Computed values

- hexagonal tungsten disilicide in P6<sub>2</sub>22, biaxially strained by -2% in the (11-20) plane: r2SCAN meta-GGA lowest ω<sub>opt</sub>(Γ) (< 0 if imaginary) 165.1 cm⁻¹
- LaCrTeO<sub>6</sub> in P-31c, uniaxial [11-20] strain of +2.25%: r2SCAN meta-GGA lattice parameter c 10.33 Å, density 5.684 g/cm^3, average distance from each atom to its closest neighbor 1.995 Å, min. La–1NN distance 2.448 Å, longest center-to-vertex distance in the La coordination polyhedron 2.457 Å, strain averaged over the two transverse directions -0.823 %
- RuFe in Pm-3m: DFT (PBEsol) calculated band gap 0.0 eV
- ordered Mg<sub>0.25</sub>Cd<sub>0.25</sub>Zn<sub>0.5</sub>O in Amm2, uniaxial [010] strain of -0.8%: PET-OMat-S (machine-learned potential) (remark: without LO-TO splitting) maximum zone-center phonon frequency (no LO-TO splitting) 555 cm⁻¹
- Ba<sub>2</sub>LaTaO<sub>6</sub> in R-3, biaxially strained by +3% in the (0001) plane: r2SCAN meta-GGA calculated band gap 3.6 eV
- pyrite-type tin dioxide in Pa-3, biaxially strained by -1% in the (111) plane: DFT (PBE) a 5.153 Å, density 7.315 g/cm^3, average distance from each atom to its closest neighbor 2.097 Å, min. O–1NN distance 2.092 Å, longest center-to-vertex distance in the O coordination polyhedron 2.120 Å, (111) out-of-plane strain 0.748 %; vs experimental value: unstrained SnO2 (cassiterite, P42/mnm): density = 7.02 g/cm³
- NiAs-type molybdenum mononitride, uniaxial [1-100] strain of -1.5%: PET-OMAD-S (machine-learned potential) (remark: without LO-TO splitting) maximum zone-center phonon frequency (no LO-TO splitting) 641 cm⁻¹
- Ag3BO3 in R-3c, +1.5% biaxial strain in the (0001) plane: mBJ calculated band gap 1.7 eV